According to WC, monoclinic LuAlTa2O8 (lutetium aluminum tantalum oxide) (P2) (remark: doubtful: it includes the strain energy of another functional's geometry) has a heat of formation of -3.08 eV/atom.